Computed values

PBEsol+D3(BJ) predicts that Al3P2As (Cm) has a hole eff. mass (directional harmonic avg.) of 0.369 m₀.
GGA-PBE gives TiZrSi2N4O2 (P1) (superlattice with a 2 + 2 repeat) an average nearest-neighbor distance around Ti (CN = 5) of 2.145 angstrom.